Calculated properties

PBEsol predicts that the Cu_{Cd} defect (site 3 of 4) in Zn3Cd4MgS8 (Cm, no. 8) (12.5% Cu-doped) (remark: doubtful: the moment doesn't fit the electron count, so bands are partly filled on this k-mesh) has a net spin magnetic moment per cell of 0.556 μ_B and a largest local spin magnetic moment μ_spin of 0.192 μ_B.

PBEsol gives InPt4Hf (P2_1/m, no. 11) a density of electronic states g(E) within roughly 0.4 eV on either side of the Fermi level of 0.382 states/eV per atom.